Compound; Space group; Method; Remark; Result
Mo2CrN; No. 194; mBEEF; -; net magnetization 0.67 Bohr magnetons per atom
auric chloride; No. 14; revPBE0; -; "photon energy at which the absorption coefficient reaches 10 μm⁻¹ 3.523 eV; reflectivity at 589 nm 13.89 %; 589 nm refractive index 2.188; extinction coefficient at 589 nm 0.000; 193 nm refractive index 1.555; extinction coefficient at 193 nm 1.276"
ordered OsAl1.5Ga0.5; No. 5; r²SCAN; -; "calculated density 10.60 g/cm3; mean nearest-neighbor separation 2.577 Å; a-axis length 4.682 Å; cell parameter along the b axis 8.062 Å; unit-cell parameter c 4.982 Å; lattice parameter β (conventional cell) 117.8 deg"
TaCoGe2; No. 129; vdW-DF2; -; ΔHf 0.03 eV/atom
TiCo4Cu; No. 216; r2SCAN-L; doubtful; "DOS within ~0.2 eV of EF 1.126 states/eV per atom; spin polarization near the Fermi level -67.16 %; maximum local spin moment 1.421 Bohr magnetons"
bismuth monotelluride; No. 216; WC; doubtful; "DOS within ~0.2 eV of EF 0.830 states/eV per atom; Fermi velocity averaged over the Fermi surface 6.212 10⁵ m/s"
CHN5O3; No. 9; LDA; -; computed band-gap energy 2.71 eV
Cr; Im-3m; PBEsol+DMFT; -; "largest long-lived d-shell local moment in the paramagnetic state 0.140 Bohr magnetons; maximum short-time (τ = 0) d-shell moment 1.929 Bohr magnetons; quasiparticle mass renormalization 1.235"
Nb3O5; P1; HSE; -; computed Eg^dir 0.487 eV
GdY2Zn6Al6; No. 69; PET-OMat-S (machine-learned potential); -; "G_VRH 45.40 GPa; Hill-averaged Young's modulus 114.0 GPa; ν_VRH 0.256; polycrystalline longitudinal elastic wave velocity vl 5.120 km s⁻¹; polycrystalline transverse sound velocity 2.932 km s⁻¹; Debye characteristic temperature from elastic data 365.8 K"
NiAg2Cu4; R3m; r²SCAN; -; "DOS within ~0.2 eV of EF 0.394 states/eV per atom; spin polarization near the Fermi level -23.86 %"
Ru4NiCu3Al8; No. 38; r²SCAN; -; "a-axis length 3.002 Å; cell parameter along the b axis 5.843 Å; unit-cell parameter c 23.68 Å; calculated density 6.951 g/cm3; mean nearest-neighbor separation 2.537 Å; shortest Ru–neighbor distance in the first coordination shell 2.513 Å"